| Crystal | Functional | Remark | Result | experiment |
|---|---|---|---|---|
| GdVO₄ (100) with a GaSe (0001) (P6₃/mmc) overlayer | r2SCAN+rVV10 | - | work of separation 0.33 J/m²; shortest distance across 3.01 Å; interface dipole -0.24 eV | - |
| BaGeF₆ (112̄0) with a Nb₂GaC (101̄0) overlayer | r2SCAN+rVV10 | this method failed a lab check: work of separation | work of separation 0.31 J/m² | - |
| VB (111) with a Mo (110) overlayer | r2SCAN+rVV10 | - | work of separation 5.28 J/m²; work of adhesion (at most twice the metal's surface energy) 5.28 J/m²; contact angle 56 degrees; spacing 1.72 Å | - |
| Au(111) on SrMoO4(001) (scheelite structure) | r2SCAN+rVV10 | this method failed a lab check: a work of adhesion's change between two substrates | work of separation 0.51 J/m²; work of adhesion (at most twice the metal's surface energy) 0.51 J/m²; contact angle 126 degrees | - |
| Cu₂CdSiTe₄ (110) with a Na₂HgO₂ (001) overlayer | r2SCAN+rVV10 | - | work of separation 0.29 J/m²; shortest distance across 1.88 Å; interface dipole -1.46 eV | - |
| Fe(110) on ZrO2(−111) (baddeleyite structure) | r2SCAN+rVV10 | this method failed a lab check: a work of adhesion's change between two substrates | work of separation 1.67 J/m²; work of adhesion (at most twice the metal's surface energy) 1.67 J/m²; contact angle 114 degrees | Fe on ZrO2: work of adhesion = 1.37 J/m² (liquid metal, in Ar + H2, sessile drop contact angle) |
| Ta₃N₅ (110) with a Cr (110) overlayer | r2SCAN+rVV10 | this method failed its lab check | work of separation 2.48 J/m²; work of adhesion (at most twice the metal's surface energy) 2.48 J/m²; contact angle 102 degrees | - |
| Co₂MnSi (110) with a FePt (001) overlayer | r2SCAN+rVV10 | - | work of separation 4.40 J/m²; shortest distance across 2.37 Å; contact potential -0.22 eV | - |
| I-42d CuAlS2(101) on Pnma Ca2SiO4(010) | r2SCAN+rVV10 | - | work of separation 1.79 J/m²; shortest distance across 1.76 Å; interface dipole 2.89 eV | - |
| Ba₃P₁₄ (101̄) with a RbNdS₂ (101̄1) overlayer | r2SCAN+rVV10 | - | work of separation 0.58 J/m²; shortest distance across 2.98 Å; interface dipole -0.88 eV | - |
| Ti-terminated Ti₂GaC (0001) with a TiN (001) overlayer | r2SCAN+rVV10 | - | work of separation 2.95 J/m²; work of adhesion (at most twice the metal's surface energy) 2.95 J/m²; contact angle 49 degrees; spacing 2.11 Å | - |
| TiAl(101) on ScPO4(100) (zircon structure) | r2SCAN+rVV10 | this method failed its lab check | work of separation 0.83 J/m²; work of adhesion (at most twice the metal's surface energy) 0.83 J/m²; contact angle 127 degrees | - |
| Cu₃NbS₄ (110) with a c-BN (110) overlayer | r2SCAN+rVV10 | - | work of separation 0.59 J/m²; shortest distance across 1.92 Å; interface dipole 0.67 eV | - |
| Pnma Co2Si(001) on P213 RuSi(100) | r2SCAN+rVV10 | this method failed a lab check: work of separation | work of separation 3.90 J/m² | - |
| K₂PdCl₄ (001) with an AlF₃ (011̄2) overlayer | r2SCAN+rVV10 | - | work of separation 0.12 J/m²; shortest distance across 2.87 Å; interface dipole 0.31 eV | - |
| NdRhO₃ (100) with a ZrW₂ (110) overlayer | r2SCAN+rVV10 | this method failed a lab check: work of separation | work of separation 5.23 J/m² | - |